Task: estimate the r²SCAN result for Mg2Rh3B2 (Cmmm, orthorhombic).
Answer: bulk modulus B_0 135 GPa

Q: What does r²SCAN+U give for V2SiO4 (Pmma, orthorhombic)?
A: The bulk modulus B_0 is 193 GPa.

Task: estimate the r²SCAN result for TiMn3 (Fm-3m, cubic).
Answer: bulk modulus B_0 79 GPa

Task: estimate the r²SCAN result for NdCu2BS4 (P3_121, trigonal).
Answer: bulk modulus B_0 93 GPa

Q: What does r²SCAN give for TiTa5C6 (C2/m)?
A: The bulk modulus B_0 is 327 GPa.

Task: estimate the r²SCAN result for BaCeN2 (R-3m, rhombohedral).
Answer: bulk modulus B_0 115 GPa

Q: What does r²SCAN give for PtBe4Al (P6_3mc, hexagonal)?
A: The bulk modulus B_0 is 164 GPa.

Q: What does r²SCAN give for HfWNi2B2 (Pmn2_1, orthorhombic)?
A: The bulk modulus B_0 is 273 GPa.

Q: What does r²SCAN give for Ta2WMoN2 (P4mm, tetragonal)?
A: The bulk modulus B_0 is 332 GPa.

Task: estimate the r²SCAN+rVV10 result for SrZr2N3 (P-3m1, trigonal).
Answer: bulk modulus B_0 193 GPa

Q: What does r²SCAN+U give for Cr2TcO6 (P42/mnm)?
A: The bulk modulus B_0 is 233 GPa.

Task: estimate the r²SCAN result for TiRuTe (F-43m).
Answer: bulk modulus B_0 158 GPa

Task: estimate the r²SCAN result for LaPd2O3 (Pmmn, orthorhombic).
Answer: bulk modulus B_0 98 GPa

Task: estimate the r²SCAN result for Mn2SnS4 (Cmmm, orthorhombic).
Answer: bulk modulus B_0 59 GPa

Q: What does r²SCAN give for Cu2InAlSe4 (I-4)?
A: The bulk modulus B_0 is 66 GPa.

Task: estimate the r²SCAN+U result for Y2VO5 (C2/c).
Answer: bulk modulus B_0 96 GPa